DFT results

Task: estimate the HSE06 on r2SCAN geometries result for an O atom (bonded to 2 In and 2 Zn at 1.99 to 2.22 Å) in InGaZnO4 in the amorphous phase (defect-free quenched configuration #4) (remark: such values missed their lab check; a learned potential made the glass).
Answer: electric quadrupole coupling constant C_Q of the O-17 nucleus 1.98 MHz

Q: What does r2SCAN+rVV10 give for rock salt-type GaN:Er (8.33% of cations) (fully relaxed Ga44Er4N48 supercell, one special quasi-random structure)?
A: The average volume per cation is 19.56 Å³.

Task: estimate the HISS result for Se on O's site in monoclinic HfO2 (space group P21/c) (on the O site with 3 Hf neighbours at a mean 2.08 Å, net spin 1 μB at charge +1 and 0 μB at charge 0) (remark: it has rearranged away from the named sites; one charge is never the lowest (negative U); the host also self-traps holes; from an extrapolated curve; such barriers missed their lab check, and real ones can be far lower).
Answer: ΔEb for hole capture, q = 0 (classical, from potential energy curves along the configuration coordinate) 0.70 eV

Q: What does PBE0-D3(BJ)//ωB97X-D3(BJ) give for the gas-phase dissociative ionization e⁻ + SnMe(vinyl) → SnMe + C2H3⁺ + 2 e⁻ (remark: not checked against measurements)?
A: The minimum energy thermochemically required for the reaction at 0 K is 11.41 eV.

Q: What does RPBE//r2SCAN+rVV10 give for silicon (100)-(2×1) with a single chlorine on each dimer atom, after 6.8 Cl per nm² are replaced by fluorine (1.18 nm² surface cell) (remark: r2SCAN+rVV10 missed its lab check on level shifts)?
A: The vacuum potential energy step change from the unmodified surface, relative to the deep-slab potential is 0.50 eV.

Q: What does dielectric-dependent range-separated hybrid r2SCAN give for the Cl_S defect in freestanding single-layer 2H-WS2 at +2% biaxial strain (remark: depends on the cell's size; such values missed their lab check)?
A: The E(+/0) - E_VBM is 1.54 eV, the E_CBM - E(+/0) is 0.88 eV and the (+1/0) transition level referenced to vacuum is -4.78 eV.

Q: What does DFT (r2SCAN) give for a Zn atom (neighbours O at 1.94, 1.95, 2.01 and 2.09 Å; nearest metal Zn at 2.85 Å; 4.9 Å from the defect) at an O vacancy (charge +1; the missing O was bonded to 1 Ga and 2 Zn; nearest metals Ga at 1.9 Å, Zn at 2.2 Å, Zn at 2.3 Å, Zn at 3.3 Å and Zn at 3.4 Å) in a-GaZnO (Ga:Zn = 1:2) (remark: a learned potential made the glass; this form is never the stable one in HSE06)?
A: The s-projected atomic spin population (PAW sphere) is 0.003 electrons, the p spin population ρp inside the atom's PAW sphere is 0.003 electrons and the d-projected spin population within the atomic PAW sphere is 0.002 electrons.

Q: What does r2SCAN on r2SCAN+rVV10 geometries give for a Si atom (in Cl3Si; bonded to 3 Cl, and to O of the surface) of reacted SiHCl3 (split into Cl3Si (on O) and H (on Si)) on dried amorphous SiO2 substrate with exposed, strained silicon sites and 1.4 × 10¹⁴ free OH groups per cm² (adsorbed at an areal density of 0.69/nm²) (remark: one small patch, and a learned potential made the glass; the surface is metastable, as it has a lower form; other products may be lower)?
A: The Bader effective charge of silicon in the ground state is 3.00 e, the net Bader charge of the core-ionized silicon atom, core-hole charge included is 2.68 e and the Bader electron gain ΔN of the adsorbate in response to core ionization (overestimates the transferred charge) is 0.22.

Task: estimate the RPBE//rev-vdW-DF2 result for the reaction RhF6(g) + 2 (CH3)2NNH2(g) → Rh(s) + 2 CH3NCH2(g) + N2(g) + 6 HF(g) (remark: this method missed its lab check, putting depositions too far uphill).
Answer: electronic energy of reaction -6.93 eV, free energy of reaction, ΔGr, at 200 °C and a partial pressure of 1 bar for each gas -11.60 eV, free energy of reaction, ΔGr, at 300 °C and a partial pressure of 1 bar for each gas -12.48 eV and free energy of reaction, ΔGr, at 400 °C and a partial pressure of 1 bar for each gas -13.37 eV

Q: What does rev-vdW-DF2 give for Sn_Mo defect in a free-standing 2H-MoSe2 monolayer (remark: such values missed their lab check)?
A: The E(-/2-) - E_VBM is 1.57 eV, the E_CBM - E(-/2-) is -0.08 eV and the (-1/-2) transition level referenced to vacuum is -3.96 eV.

Task: estimate the PBEsol on r2SCAN+rVV10 geometries result for an unsupported (0001) slab of corundum-type α-Al2O3 (space group R-3c) containing 8 cation layers (each surface loses 1 O per 20 Å² cell and gains 2 Cl per O lost, hkl referred to a 4.8 × 4.8 × 13.0 Å cell) (remark: not checked against measurements).
Answer: specific surface energy (mean of both faces, relative to the crystal and free HCl and H2O at 0 K) 1.5 J/m², energy relative to the bulk α (corundum, R-3c) phase and free HCl and H2O at 0 K 227.0 meV per cation, energy of the exchange reaction between the bare film and HCl, evolving H2O, per O replaced by 2 Cl (negative if exothermic) -0.443 eV and absolute electrostatic potential energy difference between the vacuum regions on either side of the slab 0.00 eV

Q: What does r2SCAN with semicore states give for an In atom (bonded to 5 O at 2.03 to 2.31 Å) in a-InGaO (In:Ga = 1:1) (defect-free quenched configuration #4) (remark: such values missed their lab check, which had only other elements; a learned potential made the glass)?
A: The QCC C_Q for In-115 is -392 MHz.

Q: What does ωB97X-D3(BJ) give for the transition state of the gas-phase silylation Pt(MeCp)(CH3)3 + Si2H6 → Pt(MeCp)(SiH3)(CH3)2 + SiH3CH3 (reaction path with spin multiplicity 1)?
A: The Si-C distance (forming bond) is 2.40 Å and the Mayer bond index for the forming Si-C bond is 0.40.

Q: What does HSE06 (relaxed in HSE06) give for Cl-doped amorphous In-Zn-O (one Cl_O, In:Zn = 2:1) (EF at the CBM, chemical potentials referenced to ½Cl2 and ½O2) (remark: a learned potential made the glass; not checked against measurements; the sites that gave a value needn't be typical; some sites trap no further electrons; some of its traps are shallow in r2SCAN, and may ionise in a larger cell)?
A: The standard deviation of the defect formation energy across sites (q = -1) is 0.75 eV.

Task: estimate the transition-state theory on r2SCAN+rVV10 result for one HF molecule in hydrogenated amorphous silicon carbonitride (SiCN:H) with 39% H (modelled as Si36N22C28H54) (at one cell's bottleneck, centred 1.91 Å from the nearest atom of the undisturbed glass, closest contact H to H 1.88 Å) (remark: not checked against measurements; the glass is a bond-switching model; may hold only below about 10^-1 Pa; for the intact gas, which may also react with the glass; uncertain by an order of magnitude or more; a real film may be far more permeable).
Answer: log₁₀ gas permeability in mol·m/(m²·s·Pa), that cell, dilute limit, 25 °C -11.2

Q: What does DFT (r2SCAN) give for amorphous In2O3 (remark: a learned potential made the glass)?
A: The 3-fold coordinated O fraction is 34 %, the 4-fold coordinated O fraction is 65 % and the 5-fold coordinated O fraction is 1 %.